DFT results

We ran DFT (r2SCAN) on Zr3C2N (space group P-3m1) and found that its lattice constant a is 3.304 Å, its lattice constant c is 8.096 Å, its density is 6.761 g/cm³, its mean distance to the nearest neighbour is 2.316 Å and its shortest distance between two atoms is 2.295 Å.
When a phosphorus-for-oxygen substitution (site 4 of 4) in K₂O₆Si₂Zn (space group C222₁) (1 of 24 replaced) is calculated with hybrid DFT (HSE06), the lattice constant a is 6.494 Å, the lattice constant b is 9.731 Å, the lattice constant c is 10.50 Å, the mean distance from the doped site to its nearest neighbour is 2.194 Å and the change in volume per atom is 3.656 %.
When a zirconium-for-bismuth substitution (6-fold site) in laitakarite (Bi₄Se₃) (space group R3̄m) (1 of 16 replaced) is calculated with r²SCAN+D3(BJ), the lattice constant a is 4.274 Å, the lattice constant c is 40.45 Å, the mean distance from the doped site to its 6 nearest neighbours is 2.748 Å and the change in volume per atom is -0.422 %.
When intermetallic Au₁₂In₃Bi (space group Amm2) is calculated with DFT (r2SCAN), the lattice constant a is 4.718 Å, the lattice constant b is 12.47 Å and the lattice constant c is 10.37 Å.
When intermetallic Ti₄Zn (space group I4/mmm) is calculated with DFT (r2SCAN), the lattice constant a is 2.883 Å and the lattice constant c is 19.92 Å.
We ran DFT-PBEsol on cadmium sulfide (space group Cm) and found that its lattice constant a is 7.144 Å, its lattice constant b is 4.129 Å, its lattice constant c is 20.33 Å, its density is 4.835 g/cm³, its mean distance to the nearest neighbour is 2.525 Å and its mean distance from Cd to its 4 nearest neighbours is 2.526 Å. As measured, CdS (greenockite, P63mc) has a density of 4.8 g/cm³ (specific gravity of mineral).
When a phosphorus-for-oxygen substitution (3-fold site) in orthorhombic copper germanate (space group Pmma) (1 of 24 replaced) is calculated with r²SCAN+D3(BJ) (remark: not the ground state), the lattice constant a is 8.564 Å, the lattice constant b is 2.951 Å, the lattice constant c is 4.858 Å, the mean distance from the doped site to its 3 nearest neighbours is 2.199 Å and the change in volume per atom is 4.533 %.
When a gallium-for-aluminum substitution in silver copper aluminum sulfide AgCuAl₂S₄ (space group I4̄2m) (1 of 8 replaced) is calculated with DFT (r2SCAN), the lattice constant a is 5.309 Å, the lattice constant c is 11.20 Å, the mean distance from the doped site to its 4 nearest neighbours is 2.307 Å and the change in volume per atom is 0.181 %.
We ran DFT (r2SCAN) on a bismuth-for-cadmium substitution in barium cadmium selenide Ba₂CdSe₃ (space group Pnma) (1 of 8 replaced) and found that its lattice constant a is 9.368 Å, its lattice constant b is 4.566 Å, its lattice constant c is 18.03 Å, its mean distance from the doped site to its 4 nearest neighbours is 2.867 Å and its change in volume per atom is 1.366 %.
When As substituting for S (site 3 of 6) in MgCd2Zn3S6 (space group P3m1) (1 in 24) is calculated with DFT (r2SCAN), the lattice constant a is 3.939 Å, the lattice constant c is 19.67 Å, the mean distance from the doped site to its 4 nearest neighbours is 2.516 Å and the change in volume per atom is 0.434 %.
We ran DFT (r2SCAN) on a silicon-for-arsenic substitution (site 2 of 2) in AsIn₄P₂Sb (space group Amm2) (1 of 4 replaced) and found that its lattice constant a is 4.307 Å, its lattice constant b is 8.578 Å, its lattice constant c is 24.71 Å, its mean distance from the doped site to its 4 nearest neighbours is 2.584 Å and its change in volume per atom is -0.271 %.
When a vanadium-for-titanium substitution (next to 3 C) in CGa₂NTi₄ (space group P3̄m1) (1 of 16 replaced) is calculated with DFT (r2SCAN), the lattice constant a is 3.025 Å, the lattice constant c is 13.23 Å, the mean distance from the doped site to its 3 nearest neighbours is 2.025 Å and the change in volume per atom is -1.034 %.
We ran hybrid DFT (HSE06) on Rh substituting for Nb in B-Nb2O5 (space group C2/c) (1 in 8) and found that its lattice constant a is 12.70 Å, its lattice constant b is 4.899 Å, its lattice constant c is 5.535 Å, its mean distance from the doped site to its 6 nearest neighbours is 1.958 Å and its change in volume per atom is -1.029 %.
When Mo substituting for V in V2W (space group Fd-3m) (1 in 16) is calculated with DFT (r2SCAN), the lattice constant a is 6.983 Å, the mean distance from the doped site to its 6 nearest neighbours is 2.480 Å and the change in volume per atom is 0.922 %.
We ran DFT (r2SCAN) on a tin-for-antimony substitution (next to 3 Ga and 1 In) in Ga₇InP₆Sb₂ (space group Pm) (1 of 4 replaced) and found that its lattice constant a is 8.012 Å, its lattice constant b is 3.969 Å, its lattice constant c is 12.14 Å, its mean distance from the doped site to its 4 nearest neighbours is 2.616 Å and its change in volume per atom is -0.136 %.
When a titanium-for-tin substitution in α-tin monoxide (1 of 16 replaced) is calculated with r²SCAN+rVV10, the lattice constant a is 3.775 Å, the lattice constant c is 4.652 Å, the mean distance from the doped site to its 4 nearest neighbours is 1.954 Å and the change in volume per atom is -3.218 %.